We ran DFT-r2SCAN on La₂Pd₄In₃ [Cmce, orthorhombic] and found that its unscreened free-carrier plasma energy ħω_p is 2.93 eV, its smallest principal value of unscreened ħω_p is 2.66 eV, its lowest plasmon energy ħω_pl is 11.88 eV, its LSPR quality factor −ε′/ε″ (λ = 633 nm) is 0.30, its total solar absorptance of an opaque surface is 41 % and its luminous transmittance of a 10 nm thick film is 32 %.